Calculated properties

With r2SCAN, we obtain for FeNi$_5$Cu$_2$ [I4/mmm, No. 139] an interband ε$_2$ at 0.5 eV of 47, an interband ε$_2$ at 0.75 eV of 51, an interband ε$_2$ at 1 eV of 47, an interband ε$_2$ at 1.25 eV of 35, an interband ε$_2$ at 1.5 eV of 34 and an interband ε$_2$ at 2 eV of 24. Calculations on Ta$_2$Co$_2$Pd [P4/mbm, No. 127] with r2SCAN yield an average QTAIM charge of Ta of 1.29 e, an average QTAIM charge of Co of -0.93 e and an average QTAIM charge of Pd of -0.72 e. With r2SCAN, we obtain for CoRuAl2 [P4/mmm] a bulk modulus B of 177 GPa. With r²SCAN+rVV10, we obtain for C8H7FO2 [P21/c] an average volume of carbon atoms by Bader partitioning of 9.5 Å^3, an average volume of hydrogen atoms by Bader partitioning of 5.4 Å^3, an average volume of oxygen atoms by Bader partitioning of 17.6 Å^3 and an average volume of fluorine atoms by Bader partitioning of 16.1 Å^3. Calculations on RbBaCrO$_4$ [Pnma, No. 62] with HSE06 yield a size of the largest magnetic moment inside any chromium atomic sphere of 0.77 μB. Calculations on BaPdF$_4$ [I4/mcm, No. 140] with r2SCAN yield an electron DOS effective mass of 3.4 m_0, an electron effective density of states (Nc) at 300 K of 1.6e+20 cm^-3, an energy separation between the two lowest conduction bands of 0.24 eV, an effective mass of holes of 13 m_0, a hole density-of-states effective mass of 16 m_0 and a valence-band effective DOS at 300 K of 1.7e+21 cm^-3. With HSE06, we obtain for Li3Zn2PtO6 [C2/m] a calculated band gap of 0.00 eV. With r²SCAN+U, we obtain for TiNbF6 [I4/mmm] a site-resolved magnetic moment (Ti) of 0.81 μB and a site-resolved magnetic moment (Nb) of 0.94 μB. With r²SCAN+rVV10, we obtain for KCuTeSe$_3$ [P2$_1$/m, No. 11] an absolute value of the nuclear quadrupole coupling constant of copper of 12.1 MHz, a highest ν$_{NQR}$(Cu) of 6.13 MHz, a principal EFG component V$_{zz}$ at the Te site of -9.22 ×10²¹ V/m² and an EFG asymmetry parameter η at the Te site of 0.72. Calculations on Rb$_2$ZrBr$_2$Cl$_4$ [I4/mmm, No. 139] with r²SCAN+rVV10 yield a convex hull distance ΔE$_{hull}$ of 3 meV/atom, an E$_{coh}$ per atom of 3.94 eV per atom and a D$_{calc}$ of 3.48 g/cc. Calculations on HfCuZn2 [Cmcm] with r2SCAN yield an E$_f$ of -0.22 eV per atom. With r2SCAN, we obtain for Ca$_2$PaP$_3$ [C2/m, No. 12] a principal EFG component V$_{zz}$ at the Pa site of 6.69 ×10²¹ V/m² and an EFG asymmetry parameter η at the Pa site of 0.22.